Si0.8B0.2O1.16N0.5 glass
functional: r2SCAN+rVV10
remark: a learned potential made the glass
ρ: 2.394 g/cm^3
E-modulus: 103 GPa
average cation coordination number: 3.78
avg. bond length: 1.626 Å
E_form: -2.24 eV atom⁻¹

Sb50Se50 glass
functional: DFT (r2SCAN)
remark: a learned potential made the glass
static k value: 27.4

Bi2O3-TiO2-Nb2O5 glass (molar ratio 37.4:47.3:15.3)
functional: r2SCAN+rVV10
remark: a learned potential made the glass
ρ: 6.686 g/cm^3
E-modulus: 71.6 GPa
average cation coordination number: 5.65
avg. bond length: 2.134 Å
E_form: -2.37 eV atom⁻¹

amorphous Si85Al15 oxide
functional: DFT (r2SCAN)
remark: a learned potential made the glass
static k value: 4.20

Se58Sb42 glass
functional: r2SCAN with HSE06's shift
remark: a learned potential made the glass
refractive index n at λ = 1550 nm: 3.423

B60C35N5 glass (2.503 g/cm3)
functional: DFT (r2SCAN)
remark: a learned potential made the glass
static k value: 13.5

La2O3-SiO2 glass (molar ratio 78.6:21.4)
functional: DFT (r2SCAN)
remark: a learned potential made the glass
static k value: 23.7

C46Si54 glass (2.253 g/cm3)
functional: r2SCAN with HSE06's shift
remark: a learned potential made the glass; this method failed a lab check: refractive index
refractive index n at λ = 633 nm: 2.916

amorphous Sb6Te67Se27
functional: r2SCAN+rVV10
remark: a learned potential made the glass
ρ: 5.526 g/cm^3
E-modulus: 19.9 GPa
CN_avg: 2.32
avg. bond length: 2.748 Å
E_form: 0.0779 eV atom⁻¹

Si0.89Al0.11O0.67N0.85 glass
functional: DFT (r2SCAN)
remark: a learned potential made the glass
static k value: 6.91

amorphous Ge25Sb11Si5Se59
functional: r2SCAN+rVV10
remark: a learned potential made the glass
ρ: 4.537 g/cm^3
E-modulus: 20.0 GPa
CN_avg: 2.72
avg. bond length: 2.460 Å
E_form: -0.207 eV atom⁻¹

As35Te30Sb20Ge15 glass
functional: DFT (r2SCAN)
remark: a learned potential made the glass
static k value: 27.7

Te29Se28Sb22Ge21 glass
functional: r2SCAN+rVV10
remark: a learned potential made the glass
ρ: 5.305 g/cm^3
E-modulus: 21.4 GPa
CN_avg: 2.73
avg. bond length: 2.678 Å
E_form: -0.0670 eV atom⁻¹

amorphous Si20Ge13.5S66.5
functional: r2SCAN+D3
remark: a learned potential made the glass
E_form: -0.494 eV atom⁻¹

Te49As21Ge15Se15 glass
functional: r2SCAN with HSE06's shift
remark: a learned potential made the glass
refractive index n at λ = 1550 nm: 3.770

Si0.56Al0.23B0.21O0.97N0.54 glass
functional: r2SCAN+rVV10
remark: a learned potential made the glass
ρ: 2.642 g/cm^3
E-modulus: 127 GPa
average cation coordination number: 3.88
avg. bond length: 1.666 Å
E_form: -2.18 eV atom⁻¹

ZnO-GeO2-WO3-In2O3 glass (molar ratio 43.8:31.2:20.8:4.2)
functional: DFT (r2SCAN)
remark: a learned potential made the glass
static k value: 10.8

ZrO2-TiO2-Nb2O5 glass (molar ratio 52.9:41.3:5.8)
functional: r2SCAN+rVV10
remark: a learned potential made the glass
ρ: 4.799 g/cm^3
E-modulus: 121 GPa
average cation coordination number: 6.20
avg. bond length: 2.052 Å
E_form: -3.42 eV atom⁻¹

As40Ga10Te50 glass
functional: a learned potential
ρ: 5.212 g/cm^3
atom density: 31.16 atoms/nm³
⟨CN⟩: 2.715

Ta2O5-TiO2-PbO glass (molar ratio 33.3:49.3:17.3)
functional: DFT (r2SCAN)
remark: a learned potential made the glass
static k value: 22.4

amorphous Ta80Ba20 oxide
functional: r2SCAN with HSE06's shift
remark: a learned potential made the glass
calculated Tauc gap: 4.81 eV
refractive index n at λ = 633 nm: 2.002

Hf0.94Si0.06O0.8N0.8 glass
functional: r2SCAN+rVV10
remark: a learned potential made the glass
ρ: 9.770 g/cm^3
E-modulus: 170 GPa
average cation coordination number: 5.82
avg. bond length: 2.118 Å
E_form: -2.65 eV atom⁻¹

amorphous Zr50Hf42La8 oxide
functional: r2SCAN with HSE06's shift
remark: a learned potential made the glass
calculated Tauc gap: 5.24 eV
refractive index n at λ = 633 nm: 2.133

amorphous Hf73Lu16Si11 oxide
functional: DFT (r2SCAN)
remark: a learned potential made the glass
static k value: 15.7